DFT results

With PBEsol, we obtain for the band of the torsion of OH bonded to Si (one mode per cell) at the reacting site before the step O-H* + SiMe3(NEt2) → O-SiMe2(NEt2)* + CH4 on amorphous SiO₂ with a surface OH density of 4.1 nm⁻² (1.5 nm² supercell) (remark: such values missed their lab check in r2SCAN+rVV10; one small patch, and a learned potential made the glass; less sure, as it couples to atoms that were held) a harmonic wavenumber of 566 cm-1.